compound & symmetry & system & theory & cleavage energy [J/m2] \\
\hline
CCuN$_{2}$ & Cmcm, no. 63 & 2D form, 1L & rev-vdW-DF2 & 0.48 \\
Hf$_{2}$S$_{4}$Se$_{2}$Zr & C2, no. 5 & 2D form, number of layers: 3 & rVV10 & 0.39 \\
AcOSbSe$_{2}$ & P4/nmm, no. 129 & 2D form, number of layers: 2 & rVV10 & 0.59 \\
PdTe$_{4}$V & Cm, no. 8 & 2D form, number of layers: 2 & rVV10 & 0.58 \\
TaMoReSe6 & Cm & sheet, 2 layers & BEEF-vdW & 0.23 \\
NpSeO5 & P21/m & sheet, 2 layers & MACE-MPA-0+D3(BJ) (machine-learned potential) & 0.50 \\
PtS$_{2}$ & P6$_{3}$mc, no. 186 & 2D form, number of layers: 2 & rev-vdW-DF2 & 0.36 \\
I$_{6}$InLu & C2, no. 5 & 2D form, number of layers: 2 & PBEsol+D3 & 0.25 \\